DFT results

[PBEsol] As4Au3Ba2Cu [C222], Cd atom occupying an Au lattice site (Cd(Au)) (5-fold site), 1 out of 9: density of states within about 0.4 eV of the Fermi energy = 0.346 states/eV per atom
[OFR2] PdSi2Ti2 [P4/mbm], neutral missing Pd atom (v(Pd)), 30 atoms/cell: density of states within about 0.4 eV of the Fermi energy = 0.643 states/eV per atom
[HSE06] CFeY [P42/mmc], La atom occupying an Y lattice site (La(Y)), 1 out of 8: density of states within about 0.4 eV of the Fermi energy = 0.290 states/eV per atom, spin polarization near E_F = 8.85 %, cell spin magnetic moment = 21.72 μB, largest local spin magnetic moment μ_spin = 2.700 μB
[PBEsol] CoCrPt2 [P4/mmm], neutral antisite Co on the Pt sublattice (Co(Pt)), 32 atoms/cell (remark: doubtful): density of states within about 0.4 eV of the Fermi energy = 1.065 states/eV per atom, spin polarization near E_F = 77.82 %, cell spin magnetic moment = 7.873 μB, largest local spin magnetic moment μ_spin = 2.635 μB